First-principles data

With PBEsol, we obtain for monoclinic Rb₂SrZn₂S₄ in C2/m (remark: doubtful) a reciprocal of the direction-averaged inverse hole effective mass of 0.943 m₀.
With rVV10, we obtain for a two-dimensional structure of orthorhombic InPbClI₂ in Cmcm (1 layer) a reciprocal of the direction-averaged inverse hole effective mass of 0.594 m₀.
Calculations on tetragonal SrCaZnN₂ in I4mm with HSE06 (remark: doubtful) yield a reciprocal of the direction-averaged inverse hole effective mass of 0.771 m₀.
Calculations on Cs2Rh2SeS3 in Cm with PBEsol (remark: doubtful) yield a reciprocal of the direction-averaged inverse hole effective mass of 0.921 m₀.
Calculations on triclinic Ca₁₀N₄SeS₃ in P1 with PBEsol (remark: doubtful) yield a reciprocal of the direction-averaged inverse hole effective mass of 1.594 m₀.
Calculations on cubic CsAcCl₄ in Fd3̄m with r2SCAN (remark: doubtful) yield a reciprocal of the direction-averaged inverse hole effective mass of 3.241 m₀.
Calculations on PbAl2ZrO6 in P-3m1 with PBEsol yield a reciprocal of the direction-averaged inverse hole effective mass of 1.431 m₀, a Hill shear modulus of 59.16 GPa, a VRH Young's modulus of 158.2 GPa, an elastic stiffness c11 of 200.8 GPa and an elastic stiffness c12 of 113.3 GPa.
With HSE06, we obtain for KIBr in C2/m a reciprocal of the direction-averaged inverse hole effective mass of 1.565 m₀.
Calculations on cubic TiRuFeGe in F4̄3m with r2SCAN yield a reciprocal of the direction-averaged inverse hole effective mass of 0.256 m₀.
Calculations on TlHgInBr6 in P312 with r2SCAN yield a reciprocal of the direction-averaged inverse hole effective mass of 0.824 m₀, a Hill shear modulus of 4.72 GPa, a VRH Young's modulus of 12.97 GPa, an elastic stiffness c11 of 33.70 GPa, an elastic stiffness c12 of 21.12 GPa and an elastic stiffness c13 of 12.99 GPa.
With MS-PBEl, we obtain for monoclinic Ba₄H₄Se₄I₃Br in Cm a reciprocal of the direction-averaged inverse hole effective mass of 2.301 m₀.
Calculations on monoclinic W₂MoSeS₃Te₂ in Cm with rev-vdW-DF2 yield a reciprocal of the direction-averaged inverse hole effective mass of 0.939 m₀ and a ΔE_mix vs. Cm W₂MoS₄Te₂ and Cm W₂MoSe₄Te₂ of -6.390 meV per atom.